First-principles data

r2SCAN meta-GGA gives GeO6Si2 (C222) (remark: doubtful) a direction-averaged hole mass m_h (harmonic mean) of 3.008 mₑ. GGA-PBE gives a sheet of W2VS5Se a magnetization M of 0.06 μ_B/atom. DFT-LDA predicts that zinc-blende germanium carbide (+3% equibiaxial strain in (001)) has a computed E_gap of 1.07 eV. optB88-vdW predicts that HfVN2 (P-6m2) (on the lattice of HfTaN2) has an electronic density of states near the Fermi level (within about 0.2 eV) of 0.480 states/eV per atom and a mean Fermi speed of 2.855 10⁵ m/s.